Simulation summary

Formula; Space group; Method; Bulk modulus [GPa]
BeCu2I4; I-42m; MACE-MPA-0+D3(BJ) (machine-learned potential); 27
InGa2Al3P6; P3m1; WC; 83
TaW7; Cmmm; GGA-PBEsol; 310
HgCl2; R-3m; optB88-vdW; 25